Simulation summary

| Formula | Space group | Case | Functional | Remark | Hole trapping cross-section at 300 K, direct multiphonon mechanism, trap charge 0 before capture [cm²] |
|---|---|---|---|---|---|
| zinc-blende ZnSe | F-43m | Fe substitutional on Zn, total spin moment of 5 μB in the +1 charge state and 4 μB in the 0 charge state | r²SCAN + one-dimensional multiphonon theory with HSE06 coupling | such values missed their lab check badly, and real capture can be far faster | 1.7e-16 |